formula & theory & remark & log10 doping limit (cm⁻³) \\
\hline
gallium-doped zinc-blende SiC (N_Ga = 10^16.5 cm⁻³, T_growth = 2200 °C, anion share = 1) & our DFT code (r2SCAN) & in holes, at the solubility limit & 20.05 \\
MoS2 with 50% WS2, doped with 10^20.61 cm⁻³ Ta, grown at 1100 °C with anion share 0.8 & our DFT code (r2SCAN) & in holes, at the solubility limit & 20.84 \\
GaSb, doped with 10^18.5 cm⁻³ Cd, grown at 520 °C with anion share 0.5 & VASP (PBEsol with hybrid band edges) & in holes, at the solubility limit & 19.47 \\
(Mg, Te) co-doped GaAs–25% AlAs (10^18.6 cm⁻³ Mg, 10^17.55 cm⁻³ Te) annealed at 400 °C after growth at 400 °C in 10^−1 bar of hydrogen at anion share 1 & VASP (PBEsol) & in holes, at the solubility limit & 12.52 \\
4H-SiC, doped with 10^20.5 cm⁻³ Al, grown at 2200 °C with anion share 0.7 & our DFT code (r2SCAN) & in holes, at the solubility limit & 20.61 \\
SnS doped to 10^19.7 cm⁻³ with sodium and grown at 300 °C with the anion chemical potential a fraction 1 of the way from the anion-poor to the anion-rich limit & our DFT code (r2SCAN) & in holes, at the solubility limit & 20.09 \\
silicon (dopant: gallium, concentration: 10^20 atoms/cm³, growth temperature: 950 °C) & HSE (25% exact exchange in Si, 33% in Ge) defect energies with mass action & in holes, at the solubility limit & 19.61 \\
Ge, doped with 10^19.7 cm⁻³ Al, grown at 800 °C & VASP (PBEsol with hybrid band edges) & in holes, at the solubility limit & 20.35 \\
GaAs with 25% AlAs, doped with 10^18.55 cm⁻³ Be, grown at 400 °C with anion share 0 & VASP (PBEsol with hybrid band edges) & in holes, at the solubility limit & 16.95 \\
hexagonal 4H-SiC grown at T = 2175 °C (anion share 0.5) and doped to 10^19.5 cm⁻³ with aluminum and to 10^19.5 cm⁻³ with tin & VASP (PBEsol) & in holes, at the solubility limit & 20.61 \\
WSe₂ doped to 10^20.6 cm⁻³ with niobium and grown at 1100 °C with the anion chemical potential a fraction 0.6 of the way from the anion-poor to the anion-rich limit & our DFT code (r2SCAN) & in holes, at the solubility limit & 21.08 \\
GaAs doped to 10^16.2 cm⁻³ with beryllium and grown at 900 °C with the anion chemical potential a fraction 0.6 of the way from the anion-poor to the anion-rich limit & our DFT code (r2SCAN) & in holes, at the solubility limit & 20.77 \\
WS2, doped with 10^20.56 cm⁻³ Nb, grown at 900 °C with anion share 1 and 10^−4 bar of hydrogen, annealed at 550 °C & VASP (PBEsol) & hydrogen from H2 or its compound with the anion, whichever gives it the lower chemical potential; in holes, at the solubility limit & 20.74 \\
ZnTe doped to 10^17.4 cm⁻³ with phosphorus and grown at 420 °C with the anion chemical potential a fraction 0.2 of the way from the anion-poor to the anion-rich limit & VASP (PBEsol with hybrid band edges) & in holes, at the solubility limit & 17.36 \\
GaSb doped to 10^17.5 cm⁻³ with zinc and grown at 425 °C with the anion chemical potential a fraction 0.7 of the way from the anion-poor to the anion-rich limit & VASP (PBEsol) & in holes, at the solubility limit & 20.56 \\
AlGaN of 85% aluminum composition grown at 1050 °C and Δμ(N) = −0.3 eV with 10^18 silicon atoms per cm³ & our DFT code (r2SCAN, Freysoldt) & the most electrons that any dose of the donor gives & 16.57 \\
GaAs doped to 10^17.9 cm⁻³ with zinc and grown at 750 °C with the anion chemical potential a fraction 0.5 of the way from the anion-poor to the anion-rich limit & VASP (PBEsol with hybrid band edges) & in holes, at the solubility limit & 19.78 \\
Zn-doped (10^16.6 cm⁻³) InAs alloyed with 47% GaAs and grown at 500 °C with an anion share of 1 & our DFT code (r2SCAN) & in holes, at the solubility limit & 19.42 \\
germanium (dopant: gallium, concentration: 10^20.55 atoms/cm³, growth temperature: 900 °C) & VASP (PBEsol with hybrid band edges) & in holes, at the solubility limit & 20.67 \\
Nb-doped (10^19.5 cm⁻³) WSe₂ alloyed with 40% WS₂ and grown at 700 °C with an anion share of 0.8 & VASP (PBEsol) & in holes, at the solubility limit & 20.83 \\
Ta-doped (10^20.6 cm⁻³) WS₂ alloyed with 30% WSe₂ and grown at 1100 °C with an anion share of 0.7 & HSE06 defect energies with mass action & in holes, at the solubility limit & 20.84 \\
solid solution of 14 mol% AlSb in GaSb, Zn-doped at a level of 10^19.8 cm⁻³, grown under hydrogen (10^−1 bar, 700 °C, anion share 0.9) and thermally annealed at 400 °C & our DFT code (r2SCAN) & in holes, at the solubility limit & 20.79 \\
GaSe doped to 10^17.6 cm⁻³ with zinc and grown at 900 °C with the anion chemical potential a fraction 0.9 of the way from the anion-poor to the anion-rich limit & our DFT code (r2SCAN) & in holes, at the solubility limit & 17.76 \\
crystal of CuGaO₂ with magnesium doping of 10^18 per cm³, thermally annealed at 600 °C following 910 °C growth at anion share 0.7 and copper share 0.5 under hydrogen at 10^0 bar & our DFT code (r2SCAN) & hydrogen from H2 or its compound with the anion, whichever gives it the lower chemical potential; in holes, at the solubility limit & 21.27 \\
MgTe doped to 10^17.65 cm⁻³ with sodium and grown at 325 °C with the anion chemical potential a fraction 1 of the way from the anion-poor to the anion-rich limit & our DFT code (r2SCAN) & in holes, at the solubility limit & 15.65 \\
silicon (dopant: boron, concentration: 10^17.9 atoms/cm³, growth temperature: 1200 °C) & our DFT code (r2SCAN) & in holes, at the solubility limit & 20.15 \\
BP, doped with 10^18.2 cm⁻³ Be, grown at 1100 °C with anion share 1 & VASP (PBEsol with hybrid band edges) & in holes, at the solubility limit & 18.03 \\
diamond (C) synthesized at 1100 °C with boron doping at a level of 10^18.5 cm⁻³ & VASP (PBEsol with hybrid band edges) & in holes, at the solubility limit & 15.86 \\
AlSb doped to 10^18.5 cm⁻³ with silicon and grown at 525 °C with the anion chemical potential a fraction 0.2 of the way from the anion-poor to the anion-rich limit & VASP (PBEsol) & in holes, at the solubility limit & 18.90 \\
AlSb, doped with 10^20.4 cm⁻³ Hg, grown at 900 °C with anion share 0.95 & HSE (33% exact exchange) defect energies in mass action & in holes, at the solubility limit & 19.70 \\
Cd-doped (10^16.7 cm⁻³) InSe alloyed with 40% GaSe and grown at 650 °C with an anion share of 0.89 & HSE06 defect energies in mass action & in holes, at the solubility limit & 16.23 \\
CuScO2, doped with 10^19.4 cm⁻³ Ca, grown at 1100 °C with anion share 0 and copper share 1 and 10^−1 bar of hydrogen, annealed at 400 °C & VASP (PBEsol with hybrid band edges) & hydrogen from H2 or its compound with the anion, whichever gives it the lower chemical potential; in holes, at the solubility limit & 18.57 \\